compound & system & method & remark & mean energy of the minority-spin In s level in the conduction band (above the valence band edge) [eV] & bottom of the minority-spin In s level in the conduction band (above the valence band edge) [eV] & top of the minority-spin In s level in the conduction band (above the valence band edge) [eV] & filling of the minority-spin In s level in the conduction band [%] & share on In of the minority-spin In s level in the conduction band [%] \\
\hline
c-ZnS:In (F-43m) with In_Zn on 6.25% of Zn sites, 1.6×10²¹ cm⁻³ & periodic array of neutral dopants, at the undoped r2SCAN lattice, no spin-orbit coupling & HSE06 on r²SCAN geometries & not checked against measurements & 3.81 & 3.73 & 3.83 & 0.0 & 42 \\